According to PBE0-D3(BJ)/SMD//B3LYP-D4, Si–O bond scission in aqueous Si(OH)$_{3}$-OSiF$_{3}$, a molecular model of SiO$_{2}$, by H2O with the aid of H$_{3}$PO$_{4}$ (3 extra explicit H2O, [etchant] = 1 M, associative pathway) (remark: this method missed its lab check) has a Gibbs free energy of the reactant complex relative to the separated reactants at 25 °C of 5.2 kJ/mol, a first transition-state free energy referenced to the reactants at infinite separation (silicon–oxygen bond formation, 25 °C) of 52.3 kJ/mol, a free energy of intermediate 1 (adduct) at 25 °C with respect to the separated reactants of 49.1 kJ/mol, a second-intermediate free energy referenced to the free reactants (adduct, 25 °C) of 55.3 kJ/mol, a relative Gibbs energy of TS3 (Si-O scission and H transfer, 25 °C, separated reactants = 0) of 76.4 kJ/mol and a G(product complex) − G(separated reactants) at 25 °C of 26.1 kJ/mol.

According to r2SCAN+rVV10, a free-standing (001) film of 6 cation layers cut from tetragonal (P42/nmc) HfO2 (indexed on a 3.6 × 3.6 × 5.2 Å cell, with 2 × (O replaced by 2 F) on each face per 25 Å² cell) (remark: not checked against measurements; it may have no barrier to the lower form; only metastable) has an effective co-ordination number of cation layer 1, counting inwards from each face and averaging the two of 6.6, an effective co-ordination number of cation layer 2, counting inwards from each face and averaging the two of 7.2 and an effective co-ordination number of cation layer 3, counting inwards from each face and averaging the two of 7.1.